RPBE on r²SCAN geometries gives slip by 1/6[11-2] on (111) in Ag (space group Fm-3m) (under 2% tensile biaxial strain in the plane) (remark: not checked against measurements) an unstable stacking fault energy γ_usf with relaxation only normal to the slip plane of 93.9 mJ/m² and a γ-surface energy at the full slip vector, atoms relaxed only perpendicular to the slip plane of 13.0 mJ/m².

HSE06 on r²SCAN geometries predicts that shear displacement of 1/3[1̄21̄0] across the (101̄0) slip plane in gallium nitride (GaN) (space group P6₃mc) (narrowly spaced planes, interplanar spacing 0.92 Å) (remark: not checked against measurements) has a γus (normal and lateral relaxation) of 2765 mJ/m².

HSE06 on r²SCAN geometries gives shear displacement of 1/2[11̄0] across the (111) slip plane in germanium (Ge) (space group Fd3̄m) (shuffle set) (remark: not checked against measurements; the cell has little or no gap) a γus (normal and lateral relaxation) of 1527 mJ/m².

PBEsol on r²SCAN geometries gives slip by 1/2[1-10] on (111) in AlAs (space group F-43m) (in the shuffle set) (remark: not checked against measurements) an unstable stacking fault energy γ_usf with relaxation only normal to the slip plane of 1026 mJ/m².

PBEsol on r²SCAN geometries predicts that shear displacement of 1/3[21̄1̄0] across the (0001) slip plane in cadmium (Cd) (space group P6₃/mmc) (remark: not checked against measurements) has an unstable stacking fault energy γ_usf with relaxation only normal to the slip plane of 158 mJ/m².

r²SCAN predicts that slip by 1/2[1-10] on (111) in InP (space group F-43m) (in the shuffle set, under 3% tensile strain along the plane's normal, counting the work against that constant stress) (remark: not checked against measurements) has an unstable stacking fault energy γ_usf with relaxation only normal to the slip plane of 1017 mJ/m², a normalized displacement at the GSFE curve maximum, with atoms relaxed only normal to the fault plane of 0.5 and an ideal shear strength (atoms relaxed only normal to the slip plane) of 8.08 GPa.

PBEsol on r²SCAN geometries predicts that slip by 1/3[2-1-10] on (0001) in Zr (space group P63/mmc) (remark: not checked against measurements; the true top may lie between two points) has a γus (normal and lateral relaxation) of 249 mJ/m².

RPBE on r²SCAN geometries predicts that shear displacement of 1/3[112̄0] across the (0001) slip plane in hafnium diboride (HfB₂) (space group P6/mmm) (slip between atomic layers separated by 1.74 Å) (remark: not checked against measurements) has a γus (normal and lateral relaxation) of 2863 mJ/m².